crystal  symmetry  system  functional  remark  result
bare bixbyite-type Y2O3(111)  -  ligand transfer O* + PCl3 → O-PCl2* + Cl*, which hands Cl to a top Y atom (originally bonded to 5 O), in-plane supercell area: 1.94 nm2  rev-vdW-DF2//r²SCAN+rVV10  not checked against measurements  pre-reaction adsorption energy, negative for a bound state -0.81 eV
an extra Hf atom in amorphous Ni50Zr50  -  relaxed from the largest voids, mean over sites  DFT-r2SCAN  this method missed its lab check; a learned potential made the glass; other atoms move most in some hops; single hops understate the barrier to diffusion  lowest single-hop migration barrier 1.23 eV
beta-Si3N4  P63/m  Rh on Si's site, charge -1, spin 1, about C1 symmetry, nucleus: N with 2 Si at 1.66 Å and 1 Rh at 1.99 Å, 1.99 Å from the atom with the most spin  DD-PBE0 on HSE06 geometries  -  ¹⁴N isotropic hyperfine coupling constant 6.81 MHz; axial part b of the ¹⁴N hyperfine interaction (A∥ = a_iso + 2b) 2.87 MHz; ¹⁴N nuclear quadrupole coupling constant -1.65 MHz; ∫(ρ↑ − ρ↓) dV over the atom's Voronoi cell 0.133 electrons
gaseous BeS  -  name: beryllium monosulfide  G0W0@ωB97X-D3(BJ)//ωB97X-D3(BJ)  -  ionization energy of occupied level 1, counted from the highest, degenerate levels grouped 9.2 eV
interfacial As-vacancy–2H complex at the Al2O3/GaAs(001) interface with Ga termination  -  d = 1.7 Å into GaAs, measured from interface 1 (Al2O3 on the upper, cation-terminated (001) face of GaAs)  DFT-HSE06  one site in one model; one charge is only metastable; includes a wider rearrangement of the stack; this method missed its lab check  thermodynamic charge-state transition energy (-1/-2) from the valence band top of GaAs 2.17 eV; thermodynamic charge-state transition energy (-1/-3) from the valence band top of GaAs 1.82 eV
zinc-blende GaAs  F-43m  Cr dopant on a Ga site (Cr_Ga), charge -1, spin 2, about Cs symmetry, nucleus: Ga with 4 As at 2.43 to 2.47 Å, 3.99 Å from the atom with the most spin, mean of 2 alike  DD-PBE0 on HSE06 geometries  the isotropic part lacks core polarization  Fermi contact term for ⁶⁹Ga 37.7 MHz; dipolar hyperfine coupling T(⁶⁹Ga) (A∥ = A_iso + 2T) 0.59 MHz
gaseous MoCl2(CO)2  -  name: dicarbonyldichloromolybdenum  G0W0@ωB97X-D3(BJ)//ωB97X-D3(BJ)  not checked against measurements  ionization energy of occupied level 13, counted from the highest, degenerate levels grouped 19.5 eV; ionization energy of occupied level 14, counted from the highest, degenerate levels grouped 19.8 eV; ionization energy of occupied level 15, counted from the highest, degenerate levels grouped 24.5 eV; ionization energy of occupied level 16, counted from the highest, degenerate levels grouped 24.8 eV; ionization energy of occupied level 17, counted from the highest, degenerate levels grouped 35.4 eV
clean Mo(110) single-crystal surface  -  ordered monolayer of the alcohol C4H10O (R-OH → RO* + ½ H2, R = butyl), coverage 3.58 molecules nm⁻², 1 per surface cell  rev-vdW-DF2  this kind of calculation missed its lab check; such changes were mostly too negative  overlayer-induced change in work function ΔW -1.68 eV
amorphous gallium-zinc oxide (5:1 Ga:Zn)  -  Ga atom (bonded to 5 O; 3.22 Å from the defect) at an O vacancy holding one H (charge +1; as H on metal; the missing O was bonded to 2 Ga and 1 Zn; nearest metals Ga at 1.7 Å, Zn at 2.0 Å, Ga at 2.5 Å, Ga at 2.8 Å and Ga at 3.2 Å)  DFT-r2SCAN  such values missed their lab check; a learned potential made the glass  ⁷¹Ga quadrupole coupling constant (C_Q) 10.1 MHz; EFG tensor asymmetry 0.70
diamond cubic Si  -  defect pair of Au at a substitutional site and a vanadium interstitial, charge 0, spin 1, about C3v symmetry, nucleus: Si with 3 Si at 2.34 to 2.41 Å, 1 Au at 2.44 Å and 1 V at 2.74 Å, 2.74 Å from the atom with the most spin, mean of 3 alike  PBEsol on HSE06 geometries  -  ∫(ρ↑ − ρ↓) dV over the atom's Voronoi cell 0.007 electrons
shorted metal-ferroelectric-metal structure of Pca2_1 Hf0.5Zr0.5O2(111) with Ru(0001) as top and bottom electrodes  -  6 cation planes thick, ordered alloy, hcp Ru strained to fit the film, abrupt single-domain model, polarization counted from cubic fluorite, with Sc in place of all the outermost cations and 1/2 O removed for each outermost cation at its top interface, polarized away from the top interface, planes counted from the interface that the polarization points away from  r²SCAN+rVV10  not checked against measurements  DOS at the Fermi level in cation layer 1 0.039 per eV per cation; DOS at the Fermi level in cation layer 2 0.0031 per eV per cation; DOS at the Fermi level in cation layer 3 0.00014 per eV per cation; DOS at the Fermi level in cation layer 4 0.00029 per eV per cation; DOS at the Fermi level in cation layer 5 0.0056 per eV per cation; DOS at the Fermi level in cation layer 6 0.11 per eV per cation
a 6-atom W cluster on bare NiAl(110)  -  unreacted with the surface  RPBE  the same calculation in r2SCAN+rVV10 missed its lab check; a larger cell may hold a lower, longer shape  heaped or upright minus flat-lying energy difference -0.03 eV
OH-terminated α-cristobalite SiO2(101) bearing 4.9 single Si–OH groups per square nanometer  -  surface O atom (bonded to Si, and to In of the adsorbate; 0.3 Å below the adsorbate-free surface's top heavy atom) beside the adsorbed product of the step O-InMe2* → O-In(CH2)* + CH4 (earlier: InMe3 binds at O-H and loses Me as CH4), surface coverage 0.61 nm⁻²  r²SCAN on r²SCAN+rVV10 geometries  the product may have lower forms  atoms-in-molecules (AIM) charge on O in the ground state -1.46 e; Bader charge of O with the core hole (hole charge included) -0.85 e
amorphous In-Ga-Zn oxide (In:Ga:Zn = 2:1:3)  -  O atom (neighbours Zn at 1.94 Å (which has 4 O), Ga at 2.01 Å (5 O), Zn at 2.12 Å (4 O), In at 2.33 Å (6 O); 3.14 Å from the defect) at an O vacancy (charge +2; the missing O was bonded to 2 Ga and 2 Zn; nearest metals Ga at 1.9 Å, Zn at 2.4 Å, Ga at 2.4 Å, Zn at 2.5 Å and Zn at 3.6 Å), 1 eV broadening, energy scale calibrated to ZnO's measured peak  r²SCAN with half a core hole  such values missed their lab check; a learned potential made the glass; includes a lasting rearrangement of the glass  photon energy at which the O K-edge absorption cross section first reaches 0.25 Mb 531.74 eV; O K-edge XAS centroid (528–548 eV) 538.40 eV; position of the 1st of 3 absorption peaks at the O K edge 533.9 eV; O K-edge NEXAFS peak energy (2nd peak out of 3) 539.2 eV; O K-edge XANES peak position (peak 3 of 3) 543.9 eV
am-In2O3  -  O atom (bonded to 4 In; 3.42 Å from the defect) at interstitial H (charge +1; as a hydroxyl; nearest metals In at 2.4 Å, In at 2.7 Å, In at 2.8 Å, In at 2.9 Å and In at 3.7 Å)  LAK on r²SCAN geometries  such values missed their lab check; a learned potential made the glass; the sign means little, as η is near 1  ¹⁷O quadrupole coupling constant (C_Q) 2.89 MHz
SiO2 on pseudomorphic Si0.5Ge0.5(001) with the in-plane lattice constant of Si  -  Si dangling bond (backed by two Si and one Ge, a centre of the Pb family) with N in place of the Si near the interface, 0.9 Å deep in Si0.5Ge0.5, measured from interface 1  HISS  one site in one model; not checked against measurements  passivation reaction energy (negative if exothermic) exchanging atoms with N2 molecules and Si (Fermi level at mid-gap of Si0.5Ge0.5) -1.55 eV
slab of Pca2_1 Hf0.5Zr0.5O2(111) in contact on both sides with the (111) surface of short-circuited platinum electrodes  -  6 cation planes thick, ordered alloy, fcc Pt strained to fit the film, abrupt single-domain model, polarization counted from cubic fluorite, with Nb in place of all the outermost cations and 1/2 O added for each outermost cation at its top interface, polarized toward the top interface  RPBE on r²SCAN+rVV10 geometries  the same calculation in HSE06 missed its lab check; an electrode reconstructed; rough, as the potential in the film isn't linear; the film became distorted at an interface  electron SBH at the interface on the tail side of the polarization vector 2.23 eV; electron barrier Φe at the interface with positive bound polarization charge 1.76 eV; hole Schottky barrier height with polarization pointing away from the interface 1.95 eV; Schottky barrier for holes ΦBp (P toward the contact) 2.42 eV
β-Ga2O3  C2/m  Be on Ga's site, charge +1, spin 1, on the Ga site with 4 O at a mean 1.84 Å, about C1 symmetry, nucleus: Ga with 4 O at 1.83 to 1.87 Å, 5.13 Å from the atom with the most spin  r²SCAN on HSE06 geometries  a lower, rearranged state exists  CQ(⁶⁹Ga) 20.0 MHz; ∫(ρ↑ − ρ↓) dV over the atom's Voronoi cell -0.003 electrons
bare monoclinic HfO2(-111)  -  reaction SiH3(NiPr2) → SiH3* + NiPr2* (dissociative adsorption), 1.31 nm² cell  r²SCAN+rVV10  charges from the smooth valence density  q_Bader of the atoms that came from the gas, at the transition state 0.17 e; total Bader charge of the incoming gas-phase atoms with the products adsorbed 0.21 e
GaAlAs2 (P-4m2) with Be on 6.25% of the Al sites (6.8×10²⁰ cm⁻³)  -  ordered alloy, periodic array of neutral dopants, at the undoped r2SCAN lattice, no spin-orbit coupling  LAK on r²SCAN geometries  not checked against measurements  host-core-aligned shift of the valence band maximum (VBM) with doping 0.082 eV; Bloch character retained by the valence band edge 99 %; Be-projected weight of the valence-band edge 0.8 %; host-core-aligned shift of the conduction band minimum (CBM) with doping 0.041 eV; conduction-band-edge spectral weight after doping 100 %; Be contribution to the conduction band minimum 0.3 %
Ti-substituted rutile GeO2 (P42/mnm) ([Ti] = 7.5×10²⁰ cm⁻³, 2.08% of Ge sites)  -  neutral dopants arranged periodically, fixed undoped r2SCAN cell, without spin-orbit interaction  DFT-r2SCAN  not checked against measurements  mean energy of the lowest Ti d resonance in the conduction band relative to the VBM 2.68 eV; Ed,min − EV for the lowest Ti d level in the conduction band 2.68 eV; upper edge of the lowest Ti d-derived band in the conduction band, above the VBM 2.69 eV; occupation of the lowest conduction-band Ti d level 0.0 %; Ti site-projected fraction of the lowest Ti d-like CB state 85 %
Cu  Fm-3m  cleavage through a sheet of Te on Cu sites in the (100) plane, 3.92 Te per nm² or 1 per 4 primitive cells of the plane, neutral cell, cut between atomic planes 1.79 Å apart  DFT-r2SCAN  this method missed its lab check  segregation energy per Te atom from the bulk to the relaxed fracture surface (negative for an embrittler) -2.71 eV; relative change in relaxed work of separation with respect to the pure crystal -48.9 %
amorphous indium-gallium oxide (1:2 In:Ga)  -  O atom (bonded to 3 Ga; 3.97 Å from the defect) at interstitial H (charge -1; as a hydroxyl; nearest metals Ga at 2.3 Å, Ga at 2.5 Å, Ga at 2.5 Å, Ga at 2.6 Å and In at 3.0 Å)  DFT-r2SCAN  such values missed their lab check; a learned potential made the glass; metals trap two of the electrons, and in HSE06 such forms are almost never as stable as charge +1; includes a lasting rearrangement of the glass  ¹⁷O quadrupole coupling constant (C_Q) 4.37 MHz; EFG tensor asymmetry 0.55
scandium-doped Hf0.75Zr0.25O2 in the polar Pca2_1 phase, Sc on 12.5% of cation sites with compensating V_O on 3.12% of O sites  -  stress-free boundary conditions, one quasirandom Hf21Zr7Sc4O62 simulation cell, whole-cell polarization switching that swaps polar and spacer layers  DFT-PBEsol  the same calculation in r2SCAN+rVV10 missed its lab check; real films switch at far lower fields  Ec (intrinsic, max. path slope, forward) 6.9 MV/cm; intrinsic coercive field from the maximum slope of the switching path, backward 4.8 MV/cm
the reaction BH2N(C(CH3)(NCH3))(CH3)* → BHN(C(CH3)(NCH3))(CH3)* + H* on Rh(111)  -  -  RPBE//rev-vdW-DF2  a lower, chelated state may have been missed; the top lies below the separated reactants or products  reaction barrier measured from the adsorbed reactant -0.09 eV
SiHCl/CoSi(100) adsorption system (Co/Si-terminated, precovered with 13.7 Si atoms nm⁻²)  -  periodic surface cell of 1.17 square nanometres  optB88-vdW//rev-vdW-DF2  the same calculation in rev-vdW-DF2 missed its lab check on clean surfaces  formation energy (gas-phase references: SiH4, HCl, H2) -1.27 eV; ΔΔE_ads vs. clean surface (positive = weaker binding) 0.40 eV
free monolayer of h-BN  -  one impact of a neutral 25 eV Ne atom, incident along the normal, on a line that passes 0.71 Å from B at the top and 0.73 Å from N at the top, slab at 0 K, depths below the host's highest atom, negative above it  r²SCAN molecular dynamics  one trajectory, not a mean  depth z of the projectile 0.8 fs into the simulation -2.92 Å; depth z of the projectile 5 fs into the simulation -2.27 Å; depth z of the projectile 9.3 fs into the simulation -1.63 Å; depth z of the projectile 14.7 fs into the simulation -0.98 Å; depth z of the projectile 35.5 fs into the simulation -1.01 Å; depth z of the projectile 52.9 fs into the simulation -1.62 Å
N dangling bond (backed by two Si) with added CH3 near the interface of nitrided SiO2 on Si(001)  -  z = 2.0 Å into amorphous SiO2, with z = 0 at interface 2  DFT-r2SCAN  one site in one model; the site was built around H, so may be tight; a lower structure may be missing; not checked against measurements  binding energy of CH3 (positive for bound) referenced to the free CH3 radical, EF at the valence-band maximum of Si 2.04 eV; energy released on binding a free CH3 radical, Fermi level at the middle of the Si band gap 1.66 eV; ΔEb (positive if bound) vs. free •CH3, EF = Ec of Si 1.28 eV
unpassivated Pt(111) surface  -  reaction OH* → O* + H* (ligand's decomposition on a metal; following H2O → OH* + H), 1.07 nm² simulation cell  rev-vdW-DF2//r²SCAN+rVV10  not checked against measurements; its electronic state is in doubt  activation barrier 0.97 eV; backward reaction barrier 0.68 eV
amorphous mixed oxide of indium, gallium and zinc in the atomic proportions 2:1:2  -  Ga atom (bonded to 4 O; 3.58 Å from the defect) at an O vacancy holding one H (charge +1; as H on metal; the missing O was bonded to 2 In and 1 Zn; nearest metals In at 2.0 Å, Zn at 2.1 Å, In at 2.1 Å, Zn at 2.9 Å and Ga at 3.6 Å)  LAK on r²SCAN geometries  such values missed their lab check; a learned potential made the glass  ⁷¹Ga quadrupole coupling constant (C_Q) 21.5 MHz
acid-promoted Si-C bond cleavage of SiF3-CH2Cl by H3O⁺ in aqueous solution, a cluster model for as-deposited and plasma-treated low-k dielectrics  -  associative pathway, 3 additional explicit waters, etchant concentration 1 mol/L  r²SCAN-D4/SMD//B3LYP-D4  this method missed its lab check; probably too high, as the hydronium must stay beside the bond  ΔGRC relative to isolated reactants (T = 25 °C) 35.5 kJ mol⁻¹; Gibbs free energy of the first transition state (Si-O bond formation and H transfer) relative to the separated reactants at 25 °C 72.3 kJ mol⁻¹; free energy ΔG of the reaction intermediate referenced to infinitely separated reactants (adduct, 25 °C) 58.5 kJ mol⁻¹; free energy of the second transition state with respect to the isolated reactants, Si–O bond making, Si–C bond breaking and H transfer, 25 °C 159.1 kJ mol⁻¹; ΔG of the product complex vs. separated reactants (25 °C) -62.0 kJ mol⁻¹
pristine (001) facet of C54-type TiSi2  -  Ge atom (bonded to 2 Si of the surface) of reacted GeCl4 (split into Ge (on Si) and 4 × Cl (on Ti)), surface coverage 0.64 nm⁻²  PBEsol ΔSCF on r²SCAN+rVV10 geometries  not checked against measurements; the thin slab distorts; the surface is metastable, as it has a lower form; a 3p hole stands in for the 3d one; other products may be lower  XPS chemical shift of Ge 3d5/2 vs. Ge bonded to 4 Cl in GeCl4(g) (adsorbate-free surface work function added) -6.29 eV